First-principles data

HSE06+D3(BJ) predicts that ordered In₀.₂₅Al₀.₇₅S (space group P6₃mc, #186) has a computed energy gap of 1.94 eV.

r2SCAN meta-GGA predicts that TaIr₇ (space group Fm3̄m, #225) has a density of states within about 0.2 eV of the Fermi energy of 0.758 states/eV per atom.

rMGGAC predicts that AlBAs₂ (space group R3m, #160) (under uniaxial strain of -1% in the [11̄00] direction) has a computed energy gap of 1.08 eV.

MACE-MPA-0 (machine-learned potential) gives PdAl2 (space group Fm-3m) an atomic volume of 17.3 A^3/atom.